compound	symmetry	system	functional	remark	result
orthorhombic TiSi	Pnma	Fᵢ migration	RPBE on rescaled r2SCAN geometries	not checked against measurements	Em along [010] (no ZPE) 0.71 eV; ZPE-corrected migration barrier in the [010] direction (ZPE from r2SCAN) 0.70 eV
gaseous P(OMe)	-	name: methoxophosphorus	binary-encounter-Bethe (BEB) theory on Hartree-Fock orbitals with an ωB97M-V threshold	not checked against measurements	Maxwellian EII rate coefficient at kT_e = 2 eV 3.5e-16 m³/s; Maxwellian EII rate coefficient at kT_e = 3 eV 2.2e-15 m³/s; Maxwellian EII rate coefficient at kT_e = 5 eV 1.2e-14 m³/s; Maxwellian EII rate coefficient at kT_e = 10 eV 5.5e-14 m³/s
bare TiN(100) slab	-	reaction Ru(tmm)(CO)3 → Ru(tmm)(CO)2* + CO* (Ru(tmm)(CO)3 = tricarbonyl(trimethylenemethane)ruthenium) at a full inhibitor layer of acetic acid (bound by AcOH → C2H3O2* + ½ H2; 5.6 per nm²), less one molecule per cell,, 1.78 nm² cell	r2SCAN+rVV10	not checked against measurements	energy of the adsorbed products relative to the separated reactants -0.09 eV
LaF₃(0001) surface	-	ligand transfer F* + Sn(acac)2 → acac* + SnF(acac), which hands acac to a top La atom (originally bonded to 9 F), 1.33 nm² cell	r2SCAN+rVV10	the saddle covers only a later part of the step	r(O-La) at the TS, bond formed 2.49 angstrom; r(Sn-F) at the TS, bond formed 2.10 angstrom; Sn-O distance at the transition state, a bond that the reaction breaks, shorter of two 3.14 angstrom; Sn-O distance at the transition state, a bond that the reaction breaks, longer of two 4.91 angstrom; F-La distance at the transition state, a bond that the reaction breaks, shorter of two 2.56 angstrom; F-La distance at the transition state, a bond that the reaction breaks, longer of two 2.61 angstrom
bond-breaking step that turns adsorbed CH₃OH into adsorbed CH₂OH plus hydrogen adatom on Al/Co-terminated CoAl(110)	-	-	rev-vdW-DF2	this method missed its lab check	Ea from the adsorbed reactant 0.62 eV; Ea,app (from the gas-phase reactant) 0.01 eV
a single Ru adatom on two layers of pseudomorphic W on Ta(110)	-	-	transition-state theory on r2SCAN+rVV10	not checked against measurements; the added element's arrangement is assumed	adatom hop rate per path along the easy diffusion direction at 25 °C 0.013 s⁻¹; adatom hop rate per path along the easy diffusion direction at 100 °C 8.5 s⁻¹; adatom hop rate per path along the easy diffusion direction at 250 °C 14000 s⁻¹; adatom hop rate per path along the easy diffusion direction at 400 °C 880000 s⁻¹
w-AlN	-	N-site O, charge 0, spin 1/2, about Cs symmetry, nucleus: Al with 4 N at 1.89 to 1.92 Å, 2.95 Å from the atom with the most spin	r2SCAN on HSE06 geometries	this charge is never the stable one	²⁷Al nuclear quadrupole coupling constant (NQCC) -2.44 MHz; atomic spin population (Voronoi partitioning) 0.054 electrons
amorphous InGaZnO_x (In/Ga/Zn molar ratio 4/2/3)	-	In atom (bonded to 6 O at 2.16 to 2.24 Å), defect-free, quenched sample 3	r2SCAN with semicore states	such values missed their lab check, which had only other elements; a learned potential made the glass	nuclear quadrupole interaction constant C_Q(¹¹⁵In) -126 MHz
hexagonal CaNi₂Si	P6₃/mmc	-	LAK	not checked against measurements	ρ₀λ product along a (constant mean free path approximation) 7.55 ×10⁻¹⁶ Ω m²; c-axis ρ₀λ figure of merit in the constant-mean-free-path approximation 34.7 ×10⁻¹⁶ Ω m²; direction-averaged ρ₀λ product (constant mean free path approximation) 10.2 ×10⁻¹⁶ Ω m²
clean (110)-oriented AlAs surface	-	neutral Zn atom on Al's site, 1.36 nm² cell	r2SCAN+rVV10	-	mean bond distance from Zn in the top atomic layer to neighbouring host atoms 2.41 angstrom; average bond distance ⟨r⟩ to the surrounding host atoms for Zn in the second atomic plane 2.46 angstrom; mean distance from Zn in the third atomic layer to its bonded host neighbours 2.46 angstrom; mean length of the Zn atom's bonds to the host (in the fourth atomic layer) 2.45 Å; mean bond length ⟨d(Zn–host)⟩ for Zn at a site in the 6th atomic layer 2.45 angstrom
Ni	Fm-3m	interstitial H, ferromagnetic, most stable site, H next to 6 Ni	RPBE	-	smallest ħω of the three localized H modes in a rigid host lattice 94 meV; energy quantum of the second-highest of the three localised hydrogen vibrations with the host held fixed 94 meV; highest H vibrational frequency ħω in the rigid-lattice approximation 94 meV
gaseous InH2(NH2)	-	-	PBE0-D3(BJ)	-	dipole moment μ 0.30 D; HOMO energy, E_HOMO -6.99 eV; theoretical HOMO-LUMO energy gap 5.84 eV; ZPE correction to the electronic energy 95.4 kJ mol⁻¹; standard molar entropy S°_m(298 K) 282 J/(mol K); harmonic frequency of the strongest IR band 1847 cm-1
SiH₃SiH adsorbed on Si-terminated IrSi(011) (axes b < a < c)	-	-	optB88-vdW//rev-vdW-DF2	the same calculation in rev-vdW-DF2 missed its lab check; some starts fell apart, so it may be short-lived	formation energy relative to SiH₄(g) and H₂(g) -1.37 eV
dissociative electron ionisation of an isolated SnCl₂(CO) molecule into SnCl(CO)⁺, atomic chlorine and 2 outgoing electrons	-	-	ωB97M-V//ωB97X-D3(BJ)	not checked against measurements	thermochemical reaction threshold ΔE(0 K) 10.79 eV
β-Si₃N₄(0001) with mixed NH₂ (6.0 per nm²) and NH (6.0 per nm²) termination	-	reaction N-H* + Hf(OtBu)4 → N-Hf(OtBu)3* + tBuOH (first ligand exchange), 1.50 nm² cell	HSE06-D3(BJ)//r2SCAN+rVV10	not checked against measurements	adsorption energy before reaction (negative if bound) -1.00 eV; E(separated products) − E(separated reactants) -0.25 eV; reaction energy ΔE, separated reactants → separated products, at the most favorable site found -0.25 eV; reaction energy excluding product desorption (separated reactants to adsorbed products) -0.52 eV; E_des of the gaseous product 0.27 eV
amorphous InGaZnO_x (In/Ga/Zn molar ratio 4/1/1)	-	In atom (bonded to 5 O at 2.13 to 2.17 Å), defect-free, quenched sample 1	LAK on r2SCAN geometries	such values missed their lab check, which had only other elements; a learned potential made the glass	nuclear quadrupole interaction constant C_Q(¹¹⁵In) 209 MHz